| Crystal | Symmetry | Case | Theory | Remark | Result |
|---|---|---|---|---|---|
| ordered SnSe0.75Te0.25 | - | atomically thin sheet, in-plane εxx = εyy = +1.5% | HSE06 | - | ionization energy 4.82 eV |
| hafnium vanadium antimonide (HfVSb) | I4/mmm | - | PBEsol | - | volume 18.7 Å³/atom |
| C6H4N2O | P2_1/c | at 2 GPa | mTASK | doubtful | hole mass (harmonic mean over directions) 3.848 m_e |
| AgC5N6H3 | P2_1/c | ε = +2.4% along [001], all other strain components zero | PBEsol | - | lowest optical phonon at the zone centre (negative if imaginary) 21.21 cm⁻¹; mean electronic relative permittivity 3.801; long-wavelength refractive index (mean over directions) 1.950 |
| cadmium magnesium telluride (CdMg5Te6) | P3m1 | - | r²SCAN | - | volume 34.0 Å³/atom |
| MgLa2SnO6 | R-3 | - | WC | - | calculated band gap 4.09 eV |
| W2MoSe6 | P-6m2 | +1.5% biaxial strain in the (0001) plane | HSE06+D3 | - | lattice constant a 3.314 Å; lattice constant c 20.16 Å; density 8.120 g/cm³; mean distance to the nearest neighbour 2.522 Å; shortest distance from W to its first shell of neighbours 2.524 Å; longest distance from W to its first shell of neighbours 2.524 Å |
| iridium platinum silicide (IrPt2Si4) | C2/m | - | SOGGA | - | calculated band gap 0.00 eV |